{"compound": "second transition state in the aqueous cleavage of the B-O bond of B(OH)F-OSi(OH)3 (a cluster model of borosilicate glass) by HF2⁻ with NH4⁺", "system": "3 further explicit waters, etchant at 1 mol/L, its parts already together, associative path; at this point: H transfer", "method": "ωB97M-V/SMD//B3LYP-D4", "B-O Wiberg bond order (bond to the leaving group)": 0.63, "IAO atomic charge at the B centre [e]": 1.01, "IAO-derived partial atomic charge on the O being displaced [e]": -0.84}
{"compound": "second transition state in the aqueous cleavage of the B-O bond of B(OH)2-OSi(OH)3 (a cluster model of borosilicate glass) by HF", "system": "6 further explicit waters, etchant at 1 mol/L, associative path; at this point: H transfer", "method": "ωB97M-V/SMD//B3LYP-D4", "B-O Wiberg bond order (bond to the leaving group)": 0.61, "IAO atomic charge at the B centre [e]": 0.95, "IAO-derived partial atomic charge on the O being displaced [e]": -0.84}